DFT results

hexagonal LuAuIn (#189) was studied in vdW-DF2, where its computed energy band gap equals 0.00 eV. S_i^0 in monoclinic Ba4Bi2S (#12) (28-site supercell, all Δμ = 0 relative to the elemental phases) was studied in SCAN+rVV10 (remark: doubtful: it includes the strain energy of another functional's geometry), where its E_form equals -2.14 eV. V_Sr^0 (13-fold site) in monoclinic Sr6AgIn (#12) (32-site supercell, all Δμ = 0 relative to the elemental phases) was studied in r²SCAN+D3(BJ), where its E_form equals 1.77 eV. rutile SnO2 (P42/mnm) was studied in optB86b-vdW, where its computed largest spacing between adjacent energy levels near the Fermi level equals 1.092 eV and its computed ε(lowest unoccupied) − ε(highest occupied) equals 1.092 eV. When SnO2 (P42/mnm) is measured, the band gap is 3.5 eV (approximate). Within DFT-PBEsol, the (100) surface of Pu2Ni2In (P4/mbm) (14.2 Å film) (remark: not the ground state) is found to have an average nearest-neighbor distance of 2.617 angstrom, a film thickness measured between the outermost atomic centers of 12.90 angstrom and a minimum atomic pair distance r_min of 2.422 angstrom. The (001) surface of CdGeO3 (C2/c) (7.9 Å film) was studied in DFT-PBEsol, where its surface energy equals 1.05 J/m^2. Pt_Ir in rhombohedral IrPd3Al4 (#146) (1 out of 4) was studied in r²SCAN+SOC, where its electronic DOS in a window of about ±0.4 eV centered on the Fermi energy equals 0.343 states/eV per atom. The (10-11) face of rhombohedral CaTiO3 (calcium titanate) (#148) (4.4 Å slab) was studied in DFT-HSE06, where its computed energy band gap equals 4.91 eV. Experimentally, bulk CaTiO3 (Pnma) has a band gap of 3.6 eV (approximate). Within DFT-r2SCAN, tetragonal Ba2Pb6Se5S3 (#139) is found to have a conduction-band effective mass of 0.17 m_e. the rhombohedral KGdS2(11-20) surface (#166) (4.0 Å slab) was studied in PBEsol+SOC, where its largest on-site spin moment equals 6.754 Bohr magnetons and its largest orbital moment magnitude on any atom equals 0.028 Bohr magnetons. Within DFT-HSE06, the tetragonal Na2Fe2OSe2(100) surface (#139) (4.0 Å slab) (remark: doubtful: it includes the strain energy of another functional's geometry) is found to have a surface energy of 0.58 J/m^2. Si_C^0 (next to 1 C) in orthorhombic SiC (silicon carbide) (#38) (supercell size: 48 atoms) was studied in DFT-PBEsol (remark: doubtful: the cell isn't fully relaxed), where its computed largest spacing between adjacent energy levels near the Fermi level equals 0.305 eV and its computed ε(lowest unoccupied) − ε(highest occupied) equals 0.305 eV. In the lab, undoped SiC (6H) shows a band gap of 3.0 eV (approximate value). Within DFT-r2SCAN, the orthorhombic P4N6O(010) surface (#58) (10.3 Å slab) is found to have a surface energy of 1.19 J/m^2. A (001) film of Pt4NiCu4 (~7 Å thick, indexed on the ordered crystal's axes, outermost Cu replaced by Ag) was studied in WC, where its vacuum work function equals 4.92 eV. Within DFT-HSE06, the (100) surface of Pb4SnSe2Te3 (I4mm) (6.7 Å film) is found to have a surface energy of 0.36 J/m^2. Within DFT-PBEsol, V_Bi^0 (site 2 of 2) in monoclinic Sc4AsSbBi2 (#10) (32-site supercell, all Δμ = 0 relative to the elemental phases) is found to have an E_form of 2.43 eV. Within r²SCAN+SOC, hexagonal ZrPtSi (#186) is found to have an electronic DOS in a window of about ±0.4 eV centered on the Fermi energy of 0.245 states/eV per atom. Within DFT (LDA), a (010) film of Ca2MnO4 (about 14 Å thick (on the ordered crystal's own axes), with Mg for the outermost Ca) is found to have a VBM depth below vacuum of 5.92 eV. the rhombohedral Ti3CoS6(11-20) surface (#148) (11.5 Å slab) was studied in rev-vdW-DF2 (remark: doubtful: it includes the strain energy of another functional's geometry), where its surface energy equals 0.89 J/m^2. La_Ca^0 in trigonal CaLa2Te3 (#164) (24-site supercell, all Δμ = 0 relative to the elemental phases) was studied in WC (remark: doubtful: it includes the strain energy of another functional's geometry), where its E_form equals 0.30 eV. Within DFT-HSE06, tetragonal Fe2PdNi (#139) is found to have a magnetic moment per atom of 1.83 μB per atom. A (100) film of CaPtAl (around 7 Å in thickness) was studied in DFT (LDA), where its electronic DOS in a window of about ±0.2 eV centered on the Fermi energy equals 0.694 states/eV per atom. Within DFT-r2SCAN, the (110) surface of MgTm (Pm-3m) (5.4 Å film) is found to have a magnetic moment per atom of 0.71 μB per atom. Within DFT-PBEsol, Ir substituting for Y in AlB2-type YB2 (P6/mmm) (1 in 8) is found to have an energy of substitution of 1.34 eV.